| formula | symmetry | system | theory | result |
|---|---|---|---|---|
| triclinic KAg23YNi7F48 | No. 2 | - | r²SCAN+U | V/N 13.8 Å³/atom |
| cubic Ta3WNi2N | No. 227 | - | DFT (PBEsol) | theoretical density 15.41 g/cm³; energy above the convex hull of competing phases -23 meV per atom; Fermi-level density of states 0.26 per eV per atom |
| trigonal Ca5V3O13 | No. 147 | ISPIN = 1 | r²SCAN+U | theoretical minimum vertical gap between the valence and conduction bands 2.71 eV |
| orthorhombic SrRhGa4 | No. 51 | - | r2SCAN meta-GGA | shear modulus μ 36 GPa; Young modulus 92 GPa |